DFT results

Within r2SCAN meta-GGA, an O atom (bonded to 1 In and 2 Ga; 3.29 Å from the defect) at interstitial H (charge -1; as H on metal; nearest metals Zn at 1.6 Å, Ga at 1.9 Å, Zn at 2.3 Å, Ga at 2.8 Å and Ga at 3.0 Å) in amorphous phase of In-Ga-Zn-O with 2:3:1 cation stoichiometry (remark: not checked against measurements; a learned potential made the glass; usually not the lowest form at this charge; without the cell's charged background, about 0.2 eV higher per unit of positive charge; with the core hole its sign may differ) is found to have a ΔEB(O 1s, initial state) with respect to the pristine-film O average of -0.57 eV and a change in the atom's initial-state O 1s binding energy on introducing the defect of -0.26 eV.
An N atom (in NH; bonded to H, and to 3 Mo of the surface) of the adsorbed product of the step NH2* → NH* + H* (earlier: NH2 is adsorbed alone) on pristine molybdenum (110) substrate (adsorbed at an areal density of 0.89/nm²) was studied in r2SCAN+rVV10 (remark: the product may have lower forms), where its d_N-H equals 1.02 Å, its distance from N to the nearest surface Mo atom equals 2.08 Å, its d_max(N–Mo_surf) equals 2.11 Å and its vertical distance above the highest heavy atom of the adsorbate-free surface equals 1.3 Å.
gaseous IrOF4⁺ (singlet, cation of: tetrafluorooxoiridium) was studied in r2SCAN-D4//ωB97X-D3(BJ), where its ΔE(singlet → triplet) excluding zero-point energy equals 0.33 eV.
Within harmonic transition-state theory on optB88-vdW//rev-vdW-DF2, the reaction CH3CCH2* → CH3CCH* + H* on Co/Si-terminated CoSi(100) (remark: the same calculation in rev-vdW-DF2 missed its lab check on barriers) is found to have a log10 of the forward rate constant in s⁻¹ at 200 °C of 1.2, a log10 of the forward rate constant in s⁻¹ at 300 °C of 3.3, a log10 of the forward rate constant in s⁻¹ at 400 °C of 4.8 and a log10 of the reverse rate coefficient in s⁻¹ per surface site at 300 °C, for unit coverages of the reacting species of 8.4.
O at an interstitial site in cubic aluminum arsenide (1 × 10²⁰ neutral defects per cubic centimeter) was studied in PBEsol (partly with r2SCAN force constants) + T-matrix and Boltzmann transport (remark: the same calculation in r2SCAN missed its lab check; from a small supercell, whose images affect the defect strongly; rough, as an atom is too loosely held to be harmonic), where its ⟨τph-def⁻¹⟩ at 0.5 THz equals 0.033 ns⁻¹, its ⟨τph-def⁻¹⟩ at 1 THz equals 0.27 ns⁻¹, its ⟨τph-def⁻¹⟩ at 1.5 THz equals 2.7 ns⁻¹, its ⟨τph-def⁻¹⟩ at 2 THz equals 45 ns⁻¹, its ⟨τph-def⁻¹⟩ at 3 THz equals 46 ns⁻¹ and its ⟨τph-def⁻¹⟩ at 4 THz equals 40 ns⁻¹.
Within ωB97M-V with measured sublimation enthalpies and rev-vdW-DF2's formation energy of the solid, the reaction Cu(P(CH3)3)(acac)(g) + 3/2 [Al(N(CH3)2)3]2(g) + 7/2 H2(g) → CuAl2(s) + Al(N(CH3)2)2(acac)(g) + P(CH3)3(g) + 7 HN(CH3)2(g) (acac: acetylacetonate) (remark: this method missed its lab check) is found to have an enthalpy change of the reaction at 298 K of 2.78 eV.
Within r2SCAN meta-GGA, Gd-doped wurtzite Al0.67Sc0.33N with Gd on 16.7% of cation sites (fully relaxed, single Al24Sc16Gd8N48 SQS, single domain) (remark: not checked against measurements) is found to have an e33 of 2.60 C m⁻², an e31 of -0.74 C m⁻², an e15 of -0.26 C m⁻² and a piezoelectric stress constant e31,f of a clamped thin film of -2.55 C m⁻².
an extra O atom in amorphous Mo2C (mean over cells, without zero-point energy) was studied in RPBE on rescaled r2SCAN geometries (remark: not checked against measurements; for H in metallic glasses such barriers are mostly above the measured ones; a learned potential made the glass), where its Ea per atom for permeation from triplet O2(g) equals 0.37 eV and its diffusion energy barrier equals 2.31 eV.
dissociative ionization of gas-phase CH2=CF by electron impact to give F⁺ + CH2C + 2e⁻ (parent molecule: 1-fluorovinyl radical) was studied in PBE0-D3(BJ)//ωB97X-D3(BJ) (remark: not checked against measurements), where its 0 K thermochemical threshold energy equals 21.59 eV.
Within PBE0-D3(BJ)/SMD//B3LYP-D4, the aqueous cleavage of the Si-B bond of SiH2(OH)-BH3⁻ (a cluster model of boron-doped silicon) by water (+3 explicit H2O, pure H2O, direct, no adduct) (remark: this method missed its lab check) is found to have a maximum Gibbs energy rise from the reactants or any minimum to a later transition state at 25 °C of 129.8 kJ mol⁻¹ and a base-10 logarithm of the per-bond Eyring rate (s⁻¹) in neat water at 25 °C of -10.0.
Within ωB97M-V/SMD//B3LYP-D4, the aqueous cleavage of the B-N bond of B(OH)2-NHB(NH2)2 (a cluster model of boron nitride) by F⁻ (3 further explicit waters, etchant at 1 mol/L, associative path) (remark: this method missed its lab check; the change with temperature is unreliable) is found to have a maximum Gibbs energy rise from the reactants or any minimum to a later transition state at 80 °C of 85.4 kJ mol⁻¹ and a log10 of the Eyring rate constant per bond (s⁻¹) at 80 °C and 1 M etchant of 0.2.
the aqueous half-reaction [Mn(NH3)6]³⁺ + e⁻ ⇌ [Mn(NH3)6]²⁺ was studied in ωB97M-V/C-PCM//B3LYP-D4 with no outer waters and a literature proton hydration energy (remark: the same calculation in ωB97M-V/SMD missed its lab check), where its standard-state reduction potential referenced to SHE equals 1.46 V.
Within PBEsol on HSE06 geometries, a Si antisite on the Hf site in tetragonal hafnium silicate (HfSiO4) in I4_1/amd (charge -1, spin 1/2, about C1 symmetry, nucleus: O with 1 Si at 1.61 Å and 1 Hf at 2.02 Å, 2.52 Å from the atom with the most spin) is found to have an isotropic ¹⁷O hyperfine constant A_iso of -19.4 MHz, an electron–nuclear dipolar coupling constant T for ¹⁷O (A∥ = A_iso + 2T) of -4.72 MHz, a nuclear quadrupole coupling constant of ¹⁷O of -3.01 MHz and a N↑ − N↓ in the atom's Voronoi cell of 0.037 electrons.
Within rev-vdW-DF2, Ti(CH3)2Cp2 adsorbed on Si-terminated C54-TiSi2(111) (remark: this method missed its lab check) is found to have a chemisorption or physisorption energy (negative if bound) of -0.67 eV and a ΔEf (vs. Ti(s), CH4(g), H2(g)) of 10.78 eV.
the reaction SiCH2CHCH2* → CH2CHCH2* + Si* on Si-terminated IrSi(011) (axes b < a < c) was studied in harmonic transition-state theory on r2SCAN+rVV10//rev-vdW-DF2 (remark: the same calculation in rev-vdW-DF2 missed its lab check on barriers; only an estimate, as no saddle converged), where its log10 of the forward rate constant in s⁻¹ at 200 °C equals 8.8, its log10 of the forward rate constant in s⁻¹ at 300 °C equals 9.8, its log10 of the forward rate constant in s⁻¹ at 400 °C equals 10.5 and its log10 of the reverse rate coefficient in s⁻¹ per surface site at 300 °C, for unit coverages of the reacting species equals 8.3.
a single silicon vacancy near the boundary between SiO2 and (001) Si0.75Ge0.25 epitaxially strained to Si (in the Si0.75Ge0.25, 3.3 Å away from interface 2, site bonded to 1 germanium and 3 silicon atoms) was studied in HSE06 hybrid DFT (remark: one site in one model; the defect moves or rebonds away from this site), where its total spin magnetic moment (q = +2) equals 0.00 Bohr magnetons and its closest Si···Ge approach across the vacancy at charge state +2 equals 2.38 Å.
Within r2SCAN meta-GGA, interstitial O in rock-salt TaC in Fm-3m (in the lowest form on its migration path) (remark: not checked against measurements) is found to have a relaxation volume of 11.0 Å³.
dissociative ionisation of gas-phase B2H6 by electron impact, giving BH3⁺, neutral BH3 and 2 outgoing electrons was studied in CCSD(T)//ωB97X-D3(BJ) (remark: not checked against measurements), where its 0 K thermochemical threshold energy equals 13.60 eV.
Within transition-state theory on ωB97M-V//r2SCAN+rVV10 with a CCSD(T) cluster correction, the reaction SiH2CH3* → SiH* + CH4(g) (elimination from an adsorbed fragment; the group's CH3 leaves with one of its own H atoms) at two bonded surface atoms (Ge-SiH2CH3 and Ge-H) on Ge(110) surface with its remaining dangling bonds terminated by H (surface supercell of 1.36 nm²) (remark: not checked against measurements) is found to have a log10 kIS→TS (k in s⁻¹, IS = start of the path) at 300 °C of -11.9, a log10 kIS→TS (k in s⁻¹, IS = start of the path) at 400 °C of -8.1 and a log10 kIS→TS (k in s⁻¹, IS = start of the path) at 500 °C of -5.3.
Within PW6B95-D3(BJ)//ωB97X-D3(BJ), the gas-phase ligand exchange SiCl4 + AlH3 → SiHCl3 + AlH2Cl (remark: not checked against measurements) is found to have a 298 K enthalpy of the transition structure for elementary step 1 of 2 on the singlet PES relative to infinitely separated reactants of -3.5 kJ mol⁻¹.
tetragonal (P42/nmc) ZrO2 (clamped to the polar phase's (101) plane at +1% biaxial strain, in its own lowest orientation) was studied in r2SCAN+rVV10, where its mean Born dynamical charge of Zr equals 5.43 e and its mean Born dynamical charge of O equals -2.72 e.
wurtzite-structure AlN containing 4.17 at.% boron and 4.17 at.% lanthanum relative to total cations (stress-free, Al44B2La2N48 SQS supercell, one configuration) was studied in DFT-LDA, where its static dielectric constant perpendicular to c at fixed strain equals 9.31 and its static dielectric tensor component ε33 at fixed strain equals 10.99.
the aqueous cleavage of the Si-B bond of Si(OH)3-BH3⁻ (a cluster model of boron-doped silicon) by OH⁻ (3 additional explicit water molecules, 1 M etchant, dissociative pathway) was studied in PBE0-D3(BJ)/SMD//B3LYP-D4 (remark: this method missed its lab check; the change with temperature is unreliable; continuum solvation is poor at so high a charge), where its log10 of the Eyring rate constant per bond (s⁻¹) at 80 °C and 1 M etchant equals -7.4.
An O atom (bonded to 3 In and 1 Ga at 1.92 to 2.25 Å) in amorphous In-Ga oxide (In:Ga = 2:1) (defect-free, quenched sample 2) was studied in r2SCAN meta-GGA (remark: such values missed their lab check; a learned potential made the glass), where its ¹⁷O C_Q equals -3.03 MHz and its asymmetry parameter η of the electric field gradient tensor equals 0.29.
Within DD-RSH-CAM, a Ga-on-Pb substitution in rhombohedral PZT 50/50 (Pb2ZrTiO6) in R3m (Wyckoff 3a site, 9-fold coordinated by O, mean neighbour distance 2.77 Å) (remark: this method missed its lab check) is found to have a (+1/-1) CTL above the VBM of 2.80 eV and a (+1/-1) CTL below the CBM of 1.58 eV.
The reaction MoO2Cl2 → MoO2Cl* + Cl* at a full inhibitor layer of butyltrihydroxysilane (bound by Si(nBu)(OH)3 → SiC4H11O3* + ½ H2; 5.6 per nm²), less one molecule per cell, on bare TiN(100) slab (1.78 nm² surface unit cell, gas-phase pressure of 10 Pa) was studied in transition-state theory on optB88-vdW//r2SCAN+rVV10 (remark: not checked against measurements; from a constrained structure, not a true saddle; with estimated vibrations), where its log10 of the rate constant from the adsorbed state in s⁻¹ at 400 °C equals 6.2.
Within rev-vdW-DF2 on r2SCAN+rVV10 geometries, Na single atom on pristine InSe monolayer, free-standing (remark: not checked against measurements) is found to have a through-sheet diffusion barrier from where the atom lands of 2.28 eV.
Within r2SCAN with semicore states, an In atom (bonded to 5 O at 2.09 to 2.16 Å) in amorphous phase of In-Ga-Zn-O with 2:1:2 cation stoichiometry (no defects, quench #1) (remark: such values missed their lab check, which had only other elements; a learned potential made the glass; the sign means little, as η is near 1) is found to have a ¹¹⁵In NMR quadrupolar coupling parameter C_Q of -181 MHz.
CH2OH(a) → CHOH(a) + H(a) on NiAl(110)-Al/Ni was studied in harmonic transition-state theory on rev-vdW-DF2 (remark: this method missed its lab check on barriers), where its log10 of the forward rate constant in s⁻¹ at 200 °C equals 5.7, its log10 of the forward rate constant in s⁻¹ at 300 °C equals 7.0, its log10 of the forward rate constant in s⁻¹ at 400 °C equals 7.8 and its log10 of the reverse rate coefficient in s⁻¹ per surface site at 300 °C, for unit coverages of the reacting species equals 9.0.
the gas-phase dissociative electron attachment e⁻ + ZnMe(NMe2) → ZnMe + NMe2⁻ was studied in PBE0-D3(BJ)//ωB97X-D3(BJ) (remark: not checked against measurements), where its 0 K thermochemical threshold energy equals 2.40 eV.
AlMe2Cl adsorbed on hydroxylated monoclinic HfO2(-111), with 2.3 terminal OH and 2.3 bridging OH per nm² (adsorbed as the whole molecule, 0.76 per square nanometre) was studied in rev-vdW-DF2//r2SCAN+rVV10 (remark: not checked against measurements; counts from the monomer, though the vapour can be largely dimers), where its E_slab+ads − E_slab − E_ads,free equals -2.07 eV.
O interstitial in an amorphous Ga-Zn mixed oxide (Ga:Zn = 2:1 by moles of metal) (at a site where it rests at charge 0 as a peroxide ion, with O bonded to Zn at 1.94 Å, Ga at 2.20 Å, and O bonded to Ga at 1.90 Å, Zn at 2.00 Å) was studied in HSE06 hybrid DFT (remark: a learned potential made the glass; not checked against measurements, and a related check on crystals missed; one site in one model), where its (0/-2) CTL above the VBM equals 1.99 eV.